According to SevenNet-0 (machine-learned potential), the neutral point defect Sb_In (site 1 of 2) in trigonal In2GaSb3 (space group No. 156) (24-atom host supercell, chemical potentials taken from the elemental phases) has a formation enthalpy of 0.64 eV. According to r2SCAN, the neutral point defect V_Ge in rhombohedral Si2CGe (space group No. 160) (28-atom host supercell, chemical potentials taken from the elemental phases) (remark: doubtful) has a formation enthalpy of -0.79 eV. According to MACE-MPA-0+D3(BJ) (machine-learned potential), the neutral point defect H_i in tetragonal CsBr (space group No. 139) ((001) biaxial strain ε = -1.5%, 32-atom cell, Br-rich limit) has a formation enthalpy of 1.54 eV. According to PBE, the neutral point defect As_Ge in rhombohedral ZnGeAs2 (space group No. 160) (28-atom host supercell, chemical potentials taken from the elemental phases) (remark: doubtful: it includes the strain energy of another functional's geometry) has a formation enthalpy of 0.83 eV. According to AM05, the neutral point defect Ti_Hf in monoclinic HfTiO4 (space group No. 7) (24-atom host supercell, chemical potentials taken from the elemental phases) (remark: doubtful: it includes the strain energy of another functional's geometry) has a formation enthalpy of 1.88 eV. According to PBE+D3, the neutral point defect V_As (site 2 of 4) in monoclinic GaAl2BAs4 (space group No. 6) (32-atom host supercell, chemical potentials taken from the elemental phases) (remark: doubtful: it includes the strain energy of another functional's geometry) has a formation enthalpy of 3.27 eV. At the r2SCAN level, the neutral point defect V_O (site 2 of 4) in tetragonal Ba3HfPb2O9 (space group No. 123) (30-atom host supercell, chemical potentials taken from the elemental phases) shows a formation enthalpy of 3.36 eV. According to RPBE, a neutral N vacancy (next to 2 Ti and 4 Zr) in Zr3TiN2 (space group Amm2) (24-atom cell, from the pure elements) (remark: doubtful: it includes the strain energy of another functional's geometry) has a formation enthalpy of 4.13 eV.